| compound | space group | case | method | result |
|---|---|---|---|---|
| 1T-TiTe2 | P-3m1 | (11-20) plane strained biaxially by -3%, remaining dimensions unchanged | r2SCAN+D3(BJ) | mean NN distance 2.723 Å; smallest first-neighbour distance of titanium 2.723 Å; longest Ti bond length in the first coordination shell 2.746 Å |
| Pd9FeTi2 | P4/mmm | strained +3% in shear between [001] and [100] | DFT-PBEsol | mean NN distance 2.678 Å; smallest first-neighbour distance of palladium 2.659 Å; longest Pd bond length in the first coordination shell 2.803 Å |
| La2SrSe2F4 | I4/mmm | with the lattice vectors of SrLa2S2F4 | DFT-PBEsol | mean NN distance 2.582 Å; average nearest-neighbor distance at the 9-coordinate Se site 3.084 Å |
| LaScO3 | R-3c | on the lattice of LaAlO3 | DFT-PBEsol | mean NN distance 1.999 Å; average nearest-neighbor distance at the 6-coordinate Sc site 1.940 Å |